{"formula": "MgNi3Sn3", "sg": "R-3, No. 148", "xc": "DFT-r2SCAN", "mean Bader atomic volume of magnesium [Å³]": 5.9, "mean Bader atomic volume of nickel [Å³]": 17.0, "mean Bader atomic volume of tin [Å³]": 22.9}